First-principles data

At the r²SCAN+SOC level, n-type carriers in BaTiGeO$_{5}$ (space group C2/c, monoclinic) shows a Seebeck coefficient (1e+18 cm⁻³ doping, 900 K) of -768 μV/K, a Seebeck coefficient (1e+19 cm⁻³ doping, 900 K) of -570 μV/K, a Seebeck coefficient (1e+20 cm⁻³ doping, 900 K) of -373 μV/K and a Seebeck coefficient (1e+21 cm⁻³ doping, 900 K) of -186 μV/K.
According to r²SCAN and r²SCAN+rVV10, RbLiCl2 (space group Cmcm) has a highest polar longitudinal optical phonon frequency of 426 1/cm.